CrRbCs₂F₆ (Fm-3m, cubic) | r2SCAN+rVV10 | largest local spin magnetic moment μ_spin: 2.545 Bohr magnetons
CoY₂MgO₆ (R-3, rhombohedral), (11-20)-oriented surface, 10.8 Å slab | DFT (r2SCAN) | largest local spin magnetic moment μ_spin: 2.122 Bohr magnetons
CuRuCaSrO₆ (R3, rhombohedral) | hybrid DFT (HSE06) (remark: doubtful) | largest local spin magnetic moment μ_spin: 1.928 Bohr magnetons
hexagonal Gd₂O₃, (11-20)-oriented surface, 7.4 Å slab | DFT (r2SCAN) | largest local spin magnetic moment μ_spin: 6.752 Bohr magnetons
VRb₂Cl₄Br₂ (I4/mmm, tetragonal), (1 0 1)-oriented surface, 11.5 Å slab | DFT (r2SCAN) | largest local spin magnetic moment μ_spin: 1.005 Bohr magnetons
CrTlO₂Cl₂ (Pmm2, orthorhombic), isolated sheet, 1 monolayer | r2SCAN+rVV10 | largest local spin magnetic moment μ_spin: 2.628 Bohr magnetons
Mn₂PbI₆ (C2/m, monoclinic) | MS0 | largest local spin magnetic moment μ_spin: 4.523 Bohr magnetons
PtRh₅Cr₆ (Immm, orthorhombic), (0 0 1)-oriented surface, 5.6 Å slab | DFT (LDA) (remark: doubtful: the cells may be in different spin or electronic states, so their differences needn't come from the stated change) | largest local spin magnetic moment μ_spin: 2.659 Bohr magnetons
V₂ZnO₄ (R3m, rhombohedral) | r2SCAN+D3(BJ)-ATM | largest local spin magnetic moment μ_spin: 1.642 Bohr magnetons [measured: V2ZnO4 (Fd-3m): ordered moment 0.8 μB (for V)]
IrF4 (Fdd2), (100) surface, 14.0 Å film | DFT (r2SCAN) | largest local spin magnetic moment μ_spin: 1.422 Bohr magnetons
YbFe2Ge2 (I4/mmm), (100) surface, 7.7 Å film | HISS (remark: doubtful: the result may owe much to the strain of another method's geometry) | largest local spin magnetic moment μ_spin: 2.700 Bohr magnetons
RuLi₅O₄ (C2/m, monoclinic) | HSE03 | largest local spin magnetic moment μ_spin: 2.346 Bohr magnetons
Rh₂Sc₇Se₂, (010)-cut slab, roughly 14 angstroms thick, using the ordered phase's crystallographic axes, outermost rhodium atoms replaced by cobalt | hybrid DFT (HSE06) | largest local spin magnetic moment μ_spin: 1.275 Bohr magnetons
Mn₂MgCl₆ (C2/m, monoclinic), isolated sheet, number of layers: 2 | HISS (remark: not the ground state) | largest local spin magnetic moment μ_spin: 4.643 Bohr magnetons
GaAl2BAs4 (R3m), neutral Al vacancy (site 1 of 2), 32-atom cell | PBEsol+SOC | largest local spin magnetic moment μ_spin: 0.268 Bohr magnetons | largest single-atom μ_orb (magnitude): 0.003 Bohr magnetons
PuCaO₄ (R-3m, rhombohedral), (11-20)-oriented surface, 3.8 Å slab | PBEsol+U | largest local spin magnetic moment μ_spin: 2.129 Bohr magnetons
ordered AlP₀.₂₅As₀.₇₅ (R3m, rhombohedral), neutral Al-site vacancy (site 1 of 4), 32-site supercell | rSCAN | largest local spin magnetic moment μ_spin: 0.146 Bohr magnetons
orthorhombic MgSiN2 (Pna21), Sb substituting for Mg, 25% Sb | hybrid DFT (HSE06) (remark: doubtful) | largest local spin magnetic moment μ_spin: 0.145 Bohr magnetons
Ni2V2O7 (C2/m) | hybrid DFT (HSE06) | largest local spin magnetic moment μ_spin: 1.757 Bohr magnetons
MnK₂GeF₆ (R-3, rhombohedral), (10-10)-oriented surface, 3.5 Å slab | DFT (PBEsol) | largest local spin magnetic moment μ_spin: 3.922 Bohr magnetons
RbCrSe2 (R3m) | DFT (LDA) | largest local spin magnetic moment μ_spin: 3.317 Bohr magnetons
Co₂P₂O₇ (P2₁/c, monoclinic) | DFT (PBEsol) (remark: not the ground state) | largest local spin magnetic moment μ_spin: 2.538 Bohr magnetons
α-Fe2O3 (R-3c) | HSEsol | largest local spin magnetic moment μ_spin: 4.169 Bohr magnetons [measured: ordered moment 5 μB (α, corundum, for Fe)]
Nb₂Fe₂O₇ (C2/m, monoclinic), (0 1 0)-oriented surface, 8.1 Å slab | r2SCAN+rVV10 | largest local spin magnetic moment μ_spin: 3.473 Bohr magnetons